1. RbLaNb2O7 [Imma]: a fit to the RPA's screening (on r2SCAN's bands) screening wave vector 1.36 Å⁻¹
2. O$_{12}$WY$_{6}$ [#148]: a fit to the RPA's screening (on r2SCAN's bands) screening wave vector 1.41 Å⁻¹
3. AgInTe$_{3}$Zn [#122]: a fit to the RPA's screening (on r2SCAN's bands) screening wave vector 1.14 Å⁻¹
4. F$_{6}$LaNaSr [#143]: a fit to the RPA's screening (on r2SCAN's bands) screening wave vector 1.46 Å⁻¹
5. Ba$_{4}$Hf$_{3}$O$_{10}$ [#139]: a fit to the RPA's screening (on r2SCAN's bands) screening wave vector 1.41 Å⁻¹
6. Au$_{2}$BaSe$_{4}$Si [#20]: a fit to the RPA's screening (on r2SCAN's bands) screening wave vector 1.23 Å⁻¹
7. Al$_{5}$C$_{3}$N [#194]: a fit to the RPA's screening (on r2SCAN's bands) screening wave vector 1.33 Å⁻¹
8. Li3DyP2 [P-3m1]: a fit to the RPA's screening (on r2SCAN's bands) screening wave vector 1.22 Å⁻¹
9. ScSbTe3 [R3m]: a fit to the RPA's screening (on r2SCAN's bands) screening wave vector 1.18 Å⁻¹
10. Ca$_{3}$InN$_{3}$ [#176]: a fit to the RPA's screening (on r2SCAN's bands) screening wave vector 1.28 Å⁻¹
11. MgCd7Se8 [F-43m]: a fit to the RPA's screening (on r2SCAN's bands) screening wave vector 1.17 Å⁻¹
12. PrInO3 [Pnma]: a fit to the RPA's screening (on r2SCAN's bands) screening wave vector 1.39 Å⁻¹
13. AlBiCdTe [#160]: a fit to the RPA's screening (on r2SCAN's bands) screening wave vector 1.10 Å⁻¹
14. Cd$_{3}$Se$_{4}$Zn [#215]: a fit to the RPA's screening (on r2SCAN's bands) screening wave vector 1.18 Å⁻¹
15. BaSiO3 [P212121]: a fit to the RPA's screening (on r2SCAN's bands) screening wave vector 1.37 Å⁻¹
16. LiTaTeO6 [R3]: a fit to the RPA's screening (on r2SCAN's bands) screening wave vector 1.40 Å⁻¹